Computed values

compound & space group & case & theory & remark & result \\
\hline
quartz-type germanium dioxide & - & Na_{i} & DFT (r2SCAN) & this charge state isn't settled & distance from the Na atom to its nearest neighbour, O (charge 0) 2.16 Å \\
cubic ruthenium monosilicide & Pm-3m & F interstitial migration, under 1 bar of F2, as if the solution stayed dilute and no compound formed & RPBE + harmonic transition-state theory on rescaled r2SCAN geometries and vibrations & not checked against measurements & log10 of the permeability in atoms/(m s) (100 °C) -26.3; log10 of the permeability in atoms/(m s) (400 °C) -6.5; log10 of the permeability in atoms/(m s) (800 °C) 2.8 \\
free-standing (112) slab of tetragonal (P42/nmc) ZrO2 with 5 cation layers & - & indexed on a 3.6 × 3.6 × 5.2 Å cell, bare, held to its symmetry & r2SCAN+rVV10 & not checked against measurements & energy of the crystal that it was cut from relative to the bulk monoclinic (P21/c) phase 60.9 meV per cation \\
a-InGaZnO4 cooled at a rate of 3 × 10¹² K/s & - & In atom (bonded to 5 O at 2.00 to 2.28 Å), defect-free, quenched sample 2 & HSE06 on r2SCAN geometries & such values missed their lab check, which had only other elements; a learned potential made the glass & quadrupole coupling C_Q of ¹¹⁵In -352 MHz \\
Ni_6/α-cristobalite SiO2(101) with 4.9 single Si–OH groups per nm² & - & lowest form found, unreacted with the surface & DFT (PBEsol) & the same calculation in r2SCAN+rVV10 missed its lab check; may include a change of the surface itself; rests on an intact structure that is metastable against reacting with the surface; the program warned about an electronic state & binding energy per atom against isolated adatoms (positive if bound) 1.20 eV; energy to detach one atom as an isolated adatom 1.74 eV; energy per atom relative to the bulk metal 2.24 eV; binding energy per atom against free atoms (positive if bound) 3.22 eV; energy to split into adsorbed clusters of 4 and 2 atoms 2.87 eV; energy to split into adsorbed clusters of 3 and 3 atoms 3.06 eV \\
wurtzite AlN & P63mc & vacancy of N next to interstitial H, charge +1, spin 1/2, about C1 symmetry, nucleus: H with 2 Al at 1.76 to 1.79 Å, part of the defect, 2.47 Å from the atom with the most spin & DD-PBE0 on HSE06 geometries & this charge is never the stable one & isotropic ¹H hyperfine coupling a 132 MHz; axial ¹H hyperfine coupling b (A∥ = a + 2b) 9.07 MHz; net spin on the atom (in its Voronoi cell) 0.196 electrons \\
unimolecular decomposition of CoHCl(g) to CoCl(g) and H(g) & - & - & B2GP-PLYP-D3(BJ)//ωB97X-D3(BJ) & not checked against measurements; spin-contaminated; an electronic state is unsure & bond dissociation energy at 0 K 3.06 eV \\
diamond cubic silicon & Fd-3m & Tc_{Si}, charge 0, spin 1/2, about D2d symmetry, nucleus: Si with 4 Si at 2.35 to 2.36 Å, 3.87 Å from the atom with the most spin, mean of 8 alike & PBEsol on HSE06 geometries & another electronic state than HSE06's; not a gapped ground state in this method & net spin on the atom (in its Voronoi cell) 0.003 electrons \\